PBE+U run on Ba2CaMoO6 in I4/m, neutral Ba vacancy, 40-atom cell finished: net spin moment of the cell = 2 μB, largest spin moment on one atom = 0.131 μB
r2SCAN run on SiO2 in No. 70, neutral Vac_Si center, simulation box of 36 atoms finished: net spin moment of the cell = 4 μB, largest spin moment on one atom = 0.863 μB
PBEsol run on FeNiI4, Te_I center (next to 3 Ni) in a sheet, 4.17% Te doping finished: net spin moment of the cell = 33 μB, largest spin moment on one atom = 3.321 μB
PBEsol run on ordered In0.2Ga0.4Al0.4N in No. 8, C_N center (site 5 of 5), 10% C doping (remark: doubtful: the moment doesn't fit the electron count, so bands are partly filled on this k-mesh) finished: net spin moment of the cell = 0.875 μB, largest spin moment on one atom = 0.250 μB
PBEsol run on NiSb2O4 in No. 135, Ge_Sb center, 1 out of 8 (remark: not the ground state) finished: net spin moment of the cell = 7 μB, largest spin moment on one atom = 1.343 μB
PBE run on LuScSi2O7 in No. 5, neutral F_i center, simulation box of 33 atoms finished: net spin moment of the cell = 1 μB, largest spin moment on one atom = 0.108 μB
PBEsol run on ordered InP0.25Sb0.75 in No. 25, neutral Vac_Sb center (site 2 of 2), simulation box of 32 atoms (remark: doubtful) finished: net spin moment of the cell = 0.222 μB, largest spin moment on one atom = 0.021 μB
LDA run on HfSnS4 in No. 156, P_S center (site 3 of 4), 6.25% P doping finished: net spin moment of the cell = 0.979 μB, largest spin moment on one atom = 0.388 μB
PBE run on magnesite (MgCO3) in R-3c, neutral C vacancy, 40-atom cell finished: net spin moment of the cell = 4 μB, largest spin moment on one atom = 1.020 μB
PBE run on Be2Zn3Se2Te3 in No. 8, Sb_Te center (site 2 of 3), 1 out of 9 (remark: doubtful: the moment doesn't fit the electron count, so bands are partly filled on this k-mesh) finished: net spin moment of the cell = 0.556 μB, largest spin moment on one atom = 0.073 μB
r2SCAN+D3(BJ) run on GeSiCSn in No. 156, neutral Vac_Si center (next to 1 C), simulation box of 32 atoms (remark: doubtful) finished: net spin moment of the cell = 0.428 μB, largest spin moment on one atom = 0.383 μB
PBE+D3 run on zinc-blende AlAs in F-43m, neutral Al vacancy, 54-atom cell (remark: doubtful: the moment doesn't fit the electron count, so bands are partly filled on this k-mesh) finished: net spin moment of the cell = 1.249 μB, largest spin moment on one atom = 0.094 μB
PBEsol run on HfO2 in P42/nmc, neutral Hf vacancy, under -3% of biaxial strain in the (001) plane, 24-atom cell finished: net spin moment of the cell = 4 μB, largest spin moment on one atom = 0.559 μB
PBEsol run on ordered Cd0.5Zn0.5SnO3 in No. 146, In_Sn center (site 1 of 2), 1 out of 8 finished: net spin moment of the cell = 0.995 μB, largest spin moment on one atom = 0.079 μB
PW91 run on Ba2SrTi3O9 in No. 99, neutral Vac_Ti center (site 1 of 3), simulation box of 30 atoms (remark: doubtful: the moment doesn't fit the electron count, so bands are partly filled on this k-mesh) finished: net spin moment of the cell = 3.86 μB, largest spin moment on one atom = 0.544 μB
SCAN run on 2H-WSe2 in No. 194, neutral Vac_W center, (0001)-oriented, in-plane biaxial strain of +0.8%, supercell size 24 atoms finished: net spin moment of the cell = 1.982 μB, largest spin moment on one atom = 0.268 μB
r2SCAN run on kalsilite (KAlSiO4) in No. 173, neutral Vac_Al center, simulation box of 42 atoms finished: net spin moment of the cell = 3 μB, largest spin moment on one atom = 0.543 μB
LDA run on ordered Sn0.5Ge1.5SiN4 in No. 6, neutral Vac_N center (site 3 of 8), simulation box of 42 atoms (remark: doubtful: the moment doesn't fit the electron count, so bands are partly filled on this k-mesh) finished: net spin moment of the cell = 0.551 μB, largest spin moment on one atom = 0.069 μB
r2SCAN run on CdZn2O3 in No. 8, Mn_Zn center (site 4 of 4), 12.5% Mn doping finished: net spin moment of the cell = 4.926 μB, largest spin moment on one atom = 4.357 μB
WC run on beta-Li3PO4, Si_P center, 1 out of 4 finished: net spin moment of the cell = 1 μB, largest spin moment on one atom = 0.220 μB
LDA run on ordered Mg0.6Zn0.4O in No. 12, Cu_Zn center, 1 out of 6 finished: net spin moment of the cell = 1 μB, largest spin moment on one atom = 0.574 μB
PBE run on B-type Sc2O3 in C2/m, neutral Sc vacancy (site 1 of 3), 30-atom cell (remark: doubtful) finished: net spin moment of the cell = 3 μB
rev-vdW-DF2 run on Sc2Ge2S5 in No. 164, Ti_Sc center, 1 out of 8 (remark: doubtful) finished: net spin moment of the cell = 1 μB, largest spin moment on one atom = 0.652 μB
r2SCAN run on Li2BaSrH6 in P4/mmm, O substituting for H (site 3 of 3), 8.33% O (remark: doubtful: the moment doesn't fit the electron count, so bands are partly filled on this k-mesh) finished: net spin moment of the cell = 0.728 μB, largest spin moment on one atom = 0.166 μB
LDA run on ordered AlAs0.5Sb0.5 in No. 160, neutral Vac_Sb center, simulation box of 28 atoms (remark: doubtful: the moment doesn't fit the electron count, so bands are partly filled on this k-mesh) finished: net spin moment of the cell = 0.813 μB, largest spin moment on one atom = 0.167 μB
PBEsol run on SnSiO4 in P-421m, N substituting for O (4-fold site), 12.5% N finished: net spin moment of the cell = 1 μB
PBEsol run on K4ZnP2 in No. 166, neutral Zn_P center, simulation box of 28 atoms finished: net spin moment of the cell = 1 μB, largest spin moment on one atom = 0.067 μB
PBE run on YAgO2 in P63/mmc, Hg substituting for Ag, under +1.2% of biaxial strain in the (0001) plane (on the ordered crystal's own axes), 1 in 8 finished: net spin moment of the cell = 1 μB, largest spin moment on one atom = 0.252 μB
WC run on LiZnSb in F-43m, Sn substituting for Sb, 1 in 8 (remark: doubtful) finished: net spin moment of the cell = 0.008 μB, largest spin moment on one atom = 0.001 μB
PBEsol+U run on MgCr2O4 in No. 141, Zn_Mg center, 1 out of 4 finished: net spin moment of the cell = 0.000 μB, largest spin moment on one atom = 2.752 μB
r2SCAN run on LiCrO2 in No. 12, F_O center, 1 out of 16 finished: net spin moment of the cell = 1 μB, largest spin moment on one atom = 2.645 μB
vdW-DF-cx run on SiC7 in P-42m, neutral H interstitial, under +0.8% of biaxial strain in the (001) plane, 32-atom cell finished: net spin moment of the cell = 1 μB, largest spin moment on one atom = 0.310 μB